Q: What does MN15-L give for Sr₂AgCd (#38)?
A: The density of states within about 0.2 eV of the Fermi level is 0.762 states/eV per atom and the mean Fermi velocity is 3.947 10⁵ m/s.

Task: estimate the optB88-vdW result for CdLa₃O (#221) (remark: doubtful).
Answer: density of states within about 0.2 eV of the Fermi level 0.677 states/eV per atom

Task: estimate the r²SCAN+D3(BJ)-ATM+SOC result for MgYIr₂Ga₂ (#164) (-2% equibiaxial strain in (0001)).
Answer: density of states within about 0.2 eV of the Fermi level 0.266 states/eV per atom, energy relative to the unstrained cell 14.88 meV/atom and mean in-plane stress, positive in tension -7.018 GPa

Task: estimate the rVV10 result for TiSnTe₄ (#156).
Answer: density of states within about 0.2 eV of the Fermi level 0.665 states/eV per atom, shear modulus (Hill average) 7.53 GPa, Young's modulus (Hill average) 20.88 GPa, elastic constant C11 58.12 GPa, elastic constant C12 29.73 GPa and elastic constant C13 20.31 GPa

Q: What does DFT-LDA give for TiRh₂In (#225)?
A: The density of states within about 0.2 eV of the Fermi level is 0.921 states/eV per atom and the mean Fermi velocity is 2.426 10⁵ m/s.

Q: What does HISS give for ZrNb₂Mo₃ (#123) (lattice parameters set to TiNb₂Mo₃ values)?
A: The density of states within about 0.2 eV of the Fermi level is 0.827 states/eV per atom.

Task: estimate the optB88-vdW result for BaAgGa₃ (#107) (+0.8% equibiaxial strain in (001)).
Answer: density of states within about 0.2 eV of the Fermi level 0.445 states/eV per atom, energy relative to the unstrained cell 0.649 meV/atom and mean in-plane stress, positive in tension 0.518 GPa

Q: What does r²SCAN+SOC give for SrHg₃Ga (#107) (uniaxial strain ∥ [100]: -0.75%)?
A: The density of states within about 0.2 eV of the Fermi level is 0.405 states/eV per atom.

Q: What does GGA-PBEsol give for AuMg₅ (#189)?
A: The density of states within about 0.2 eV of the Fermi level is 0.276 states/eV per atom, the shear modulus (Hill average) is 31.72 GPa, the Young's modulus (Hill average) is 79.40 GPa, the elastic constant C11 is 89.43 GPa, the elastic constant C12 is 33.68 GPa and the elastic constant C13 is 31.55 GPa.

Task: estimate the GGA-PBEsol result for ScCo₃B₂ (#191) (uniaxial strain ∥ [112̄0]: +2%).
Answer: density of states within about 0.2 eV of the Fermi level 0.510 states/eV per atom, energy relative to the unstrained cell 4.131 meV/atom and uniaxial stress, positive in tension 6.184 GPa

Q: What does vdW-DF3-opt1 give for Ti₂MoPd (#123)?
A: The density of states within about 0.2 eV of the Fermi level is 0.670 states/eV per atom and the mean Fermi velocity is 3.205 10⁵ m/s.

Q: What does GGA-PBEsol give for CaPdNiP₂ (#119) (+3.6% axial strain along [001] at fixed cross-section)?
A: The density of states within about 0.2 eV of the Fermi level is 0.469 states/eV per atom, the energy relative to the unstrained cell is 13.42 meV/atom and the uniaxial stress, positive in tension is 7.383 GPa.